{"formula": "a free-standing (112) film of 6 cation layers cut from tetragonal (P42/nmc) HfO2", "case": "indexed on a 3.6 × 3.6 × 5.2 Å cell, bare, held to its symmetry", "xc": "one-shot HSE06 on r²SCAN+rVV10 orbitals and geometries", "remark": "not checked against measurements; keeps its phase only while its symmetry is held; the k-mesh can miss a band edge", "electron affinity (EA) based on the bulk conduction band edge, averaged over the top and bottom surfaces [eV]": 0.71}